Computed values

compound, space group, system, method, result
InMo3O9, P6mm, +1.2% uniaxial strain along [0001], vdW-DF-cx, net magnetic moment μ 0.04 μ_B/atom
BaO8P2Si, C2/m, -, mTASK, electron band mass 0.56 m₀
AlIn5P3Sb3, Amm2, +0.8% uniaxial strain along [010], HSE06, DOS near EF (about ±0.4 eV) 0.294 states/eV per atom; E(ε) − E(0) 0.568 meV per atom; longitudinal stress in uniaxial tension (+) or compression (−) 0.942 GPa
CrPt7, I4/mmm, +3% uniaxial strain along [001], PBEsol, atomic volume 14.8 A^3/atom